{"compound": "aqueous cleavage of the Si-O bond of Si(CH3)3-OSiH3 (a cluster model of a low-k organosilicate) by HO2⁻ (keeping its O-O bond)", "system": "3 added explicit waters, c(etchant) = 1 mol/L, along the associative path", "method": "PBE0-D3(BJ)/SMD//B3LYP-D4", "remark": "this method missed its lab check", "Gibbs energy of the reactant complex relative to the separated reactants (25 °C) [kJ/mol]": 21.7, "Gibbs energy of the first transition state relative to the separated reactants (Si-O forms, 25 °C) [kJ/mol]": 61.9, "Gibbs energy of the intermediate relative to the separated reactants (adduct, 25 °C) [kJ/mol]": 59.8, "Gibbs energy of the second transition state relative to the separated reactants (Si-O breaks, 25 °C) [kJ/mol]": 68.5, "Gibbs energy of the product complex relative to the separated reactants (25 °C) [kJ/mol]": 14.4}
{"compound": "Zr(NEtMe)4 adsorbed on fluorinated monoclinic ZrO2(-111), with 18.0 F per nm²", "system": "coverage 0.75 per nm², intact", "method": "ωB97M-V//r²SCAN+rVV10", "remark": "not checked against measurements; the surface is metastable, as it has a lower form; a bond of the surface opens", "adsorption energy (negative if bound) [eV]": -2.21}
{"compound": "surface reaction C2H6_ads → C2H5_ads + H_ads on single-crystal Mo(111)", "method": "harmonic transition-state theory on rev-vdW-DF2", "remark": "this method missed its lab check on barriers", "log10 of the forward rate constant in s⁻¹ (200 °C)": 7.8, "log10 of the forward rate constant in s⁻¹ (300 °C)": 8.5, "log10 of the forward rate constant in s⁻¹ (400 °C)": 9.0, "log10 of the backward rate constant in s⁻¹ (300 °C, per site at unit coverages)": 5.0, "log10 of the reaction probability per collision from the gas (300 °C)": -3.5}
{"compound": "Ni12BaB6", "space_group": "#166", "system": "DFT-r2SCAN optimised crystal structure", "method": "HSE06 + Boltzmann transport with a constant relaxation time", "remark": "the same calculation in r2SCAN missed its lab check on Hall coefficients for a constant mean free path; a component's sign depends on the scattering that is assumed", "ordinary weak-field Hall coefficient at 295 K (negative if electron-like) (field along a) [×10⁻¹⁰ m³/C]": -2.04, "ordinary weak-field Hall coefficient at 295 K (negative if electron-like) (field along c) [×10⁻¹⁰ m³/C]": 0.018, "ordinary weak-field Hall coefficient at 295 K (negative if electron-like) (averaged over directions) [×10⁻¹⁰ m³/C]": -1.36}
{"compound": "W-site Si in free-standing 2H-WSe2 single layer", "method": "HSE06 hybrid DFT", "remark": "a charge is only barely stable; such values missed their lab check", "transition level above valence band (+1/0) [eV]": 0.05, "transition level below conduction band (+1/0) [eV]": 2.02, "transition level relative to the vacuum level (+1/0) [eV]": -5.42}
{"compound": "loss of one Br atom from adsorbed Al(CH3)Br2 to the surface, forming Al(CH3)Br* and Br*, on Al-terminated Al3Ta(110)", "method": "RPBE//rev-vdW-DF2", "activation barrier from the adsorbed reactant [eV]": 0.34, "energy of the transition state relative to the gas-phase reactant [eV]": -0.85}
{"compound": "unsupported (101) thin film of I41/amd anatase TiO2 with a thickness of 4 metal-atom layers", "system": "2×1 in-plane cell, uptake of 5 H2O per face per 39 Å²", "method": "r²SCAN+rVV10", "remark": "not checked against measurements", "effective coordination number in cation layer 1 (counted from the surface, mean of both faces)": 5.7, "effective coordination number in cation layer 2 (counted from the surface, mean of both faces)": 6.0}
{"compound": "InGaZnO4 in a low-density amorphous state at 5.24 g/cm³", "system": "O atom (bonded to 1 Ga and 2 Zn; 1.76 Å from the defect) at interstitial H (charge +1; as a hydroxyl; nearest metals Ga at 2.4 Å, Ga at 2.5 Å, Zn at 2.9 Å, Zn at 3.1 Å and Ga at 3.2 Å)", "method": "r2SCAN meta-GGA", "remark": "such values missed their lab check; a learned potential made the glass", "quadrupole coupling C_Q of ¹⁷O [MHz]": 3.29, "field-gradient asymmetry η": 0.61}
{"compound": "gas-phase reaction CH3C(O)CHCCH2 → CH3CO + CH2CCH", "method": "RPBE//PBE0-D3(BJ)", "remark": "not checked against measurements", "reaction enthalpy at 298 K [kJ/mol]": 281.0}
{"compound": "CrB-type AlHf", "method": "r²SCAN + spin-orbit coupling + Boltzmann transport", "remark": "the same calculation in r2SCAN missed its lab check", "phonon-limited resistivity at 295 K (along a) [μΩ cm]": 14.8, "phonon-limited resistivity at 295 K (along b) [μΩ cm]": 41.9, "phonon-limited resistivity at 295 K (along c) [μΩ cm]": 36.3, "phonon-limited resistivity at 295 K (averaged over directions) [μΩ cm]": 25.2}
{"compound": "chlorine incorporated in place of oxygen in an amorphous oxide of In, Ga and Zn in the atomic ratio 3:1:1", "system": "mean of the values at the individual sites", "method": "r2SCAN meta-GGA", "remark": "a learned potential made the glass; not checked against measurements", "reaction energy of filling the O vacancy (negative if favourable) (from ½Cl2, charge 0 when empty and +1 when filled, Fermi level at the conduction band minimum) [eV]": -2.38, "reaction energy of filling the O vacancy (negative if favourable) (from ½Cl2, charge +2 when empty and +1 when filled, Fermi level at the conduction band minimum) [eV]": -1.64}
{"compound": "splitting of adsorbed C2H2 into adsorbed CHC and one hydrogen adatom on the Al-terminated (001) face of theta-phase CuAl2 precovered with oxygen at an areal density of 13.7 atoms/nm²", "system": "supercell area of 1.46 nm²", "method": "optB88-vdW//rev-vdW-DF2", "remark": "the same calculation in rev-vdW-DF2 missed its lab check on clean surfaces' barriers; the surface itself rearranges; the layer rearranges into a lower form than its reference; an adsorbed state may be short-lived; the layer has a lower arrangement that the search missed; counts from the reactant's rearranged layer; may include a further rebuilding of the surface", "activation barrier from the adsorbed reactant [eV]": 2.05}